Simulation summary

With transition-state theory on r2SCAN+rVV10, we obtain for the reaction O-Zr(MeCp)2(OMe)* + NH3 → O-Zr(MeCp)2(NH2)* + MeOH (co-reactant's ligand exchange; following O-H* + Zr(MeCp)2Me(OMe) → O-Zr(MeCp)2(OMe)* + CH4; the grafted Zr is bonded to one O of the surface) on α-cristobalite SiO₂(101) with a single-silanol density of 4.9 nm⁻² (1.63 nm² cell) (remark: this method missed its lab check on barriers; the products lie above the transition state) a log10 reaction rate (s⁻¹ per free site, from the gas, 1 Torr, 100 °C) of 0.4, a log10 reaction rate (s⁻¹ per free site, from the gas, 1 Torr, 200 °C) of 0.8, a log10 reaction rate (s⁻¹ per free site, from the gas, 1 Torr, 300 °C) of 1.1, a log10 reaction rate (s⁻¹ per free site, from the gas, 1 Torr, 400 °C) of 1.3, a decadic logarithm of the unimolecular rate constant (s⁻¹) for reaction of the adsorbed complex at 100 °C of 4.3 and a decadic logarithm of the unimolecular rate constant (s⁻¹) for reaction of the adsorbed complex at 200 °C of 6.0.